Crystal & Symmetry & System & Method & Average nearest-neighbor outward relaxation at the defect site [angstrom] & Maximum host-atom displacement [angstrom] \\
\hline
Ga6P4AsSb & Pm & neutral P vacancy (site 4 of 4), 24-atom cell & r2SCAN & -0.179 & 0.761 \\
La2Ir4CuSi3 & P-4m2 & neutral Si vacancy (4-fold site), 30-atom cell & r2SCAN & 0.174 & 0.175 \\
RbLiSnF6 & P312 & neutral F vacancy, 27-atom cell & HSE06 & 0.116 & 0.372 \\
Fe$_{3}$Co$_{3}$PdNi$_{9}$ & Pm, No. 6 & neutral vacancy on the Ni sublattice (V$_{\mathrm{Ni}}$) (site 4 of 9), simulation box of 32 atoms & r2SCAN & -0.015 & 0.134 \\
Ag$_{5}$PS$_{4}$Cl$_{2}$ & Cm, No. 8 & neutral vacancy on the Ag sublattice (V$_{\mathrm{Ag}}$) (3-fold site), simulation box of 36 atoms & r2SCAN & -0.129 & 0.655 \\
Hf4Se5Te3 & Pm & neutral Hf vacancy (next to 3 Se and 3 Te), 24-atom cell & r2SCAN+D3(BJ) & -0.085 & 0.442 \\
K$_{3}$LiIrO$_{4}$ & C2/c, No. 15 & neutral vacancy on the K sublattice (V$_{\mathrm{K}}$) (9-fold site), simulation box of 36 atoms & r2SCAN & 0.088 & 0.310 \\
Mo$_{4}$SSe$_{3}$Te$_{4}$ & P1, No. 1 & neutral vacancy on the Te sublattice (V$_{\mathrm{Te}}$) (site 2 of 4), simulation box of 24 atoms & r2SCAN+rVV10 & -0.089 & 0.141 \\
Ra2MnF6 & P-3m1 & neutral Ra vacancy, 27-atom cell & r2SCAN & 0.173 & 0.227 \\
Sr$_{3}$Mg$_{4}$Y & P4/mmm, No. 123 & neutral vacancy on the Y sublattice (V$_{\mathrm{Y}}$), simulation box of 32 atoms & r2SCAN & -0.318 & 0.330 \\
Sc$_{2}$Pt$_{4}$AlSi$_{3}$ & P$\bar{4}$m2, No. 115 & neutral Sc on the Pt site (Sc$_{\mathrm{Pt}}$) (site 3 of 3), simulation box of 40 atoms & r2SCAN & 0.237 & 0.677 \\
Sc$_{5}$Ga$_{2}$Te & Fmmm, No. 69 & neutral vacancy on the Te sublattice (V$_{\mathrm{Te}}$), simulation box of 32 atoms & r2SCAN & -0.045 & 0.603 \\
HfTiIr$_{4}$Zn$_{2}$ & P4/mmm, No. 123 & neutral Ti on the Ir site (Ti$_{\mathrm{Ir}}$), simulation box of 32 atoms & r2SCAN & 0.005 & 0.144 \\
Rh$_{2}$PtNiAl$_{4}$ & R$\bar{3}$m, No. 166 & neutral vacancy on the Rh sublattice (V$_{\mathrm{Rh}}$), simulation box of 32 atoms & r2SCAN & -0.031 & 0.091 \\
Ga$_{7}$PAs$_{6}$ & R3m, No. 160 & neutral vacancy on the As sublattice (V$_{\mathrm{As}}$) (site 2 of 6), simulation box of 42 atoms & r2SCAN & -0.231 & 0.495 \\
Ru$_{2}$CuZn$_{9}$ & P4/mmm, No. 123 & neutral Ru on the Zn site (Ru$_{\mathrm{Zn}}$) (site 3 of 4), simulation box of 48 atoms & r2SCAN & 0.000 & 0.116 \\